Computed values

rhombohedral ZrTiN2 (space group R-3m), Hg at infinite dilution; r2SCAN meta-GGA; heat of solution of Hg 4.14 eV; heat of solution of Hg at saturation 4.14 eV; change of volume by one atom of Hg 3.6 Å³